DFT results

At the r2SCAN on HSE06 geometries level, the vacancy–Al complex (V_Si–Al_Si) in diamond cubic Si (charge -2, spin 1/2, about C2h symmetry, nucleus: Si with 4 Si at 2.35 to 2.36 Å, 3.97 Å from the atom with the most spin, mean of 4 alike) (remark: the isotropic part lacks core polarization) shows an isotropic HFCC of ²⁹Si of -9.10 MHz and a b(²⁹Si) (A∥ = a + 2b) of -2.17 MHz.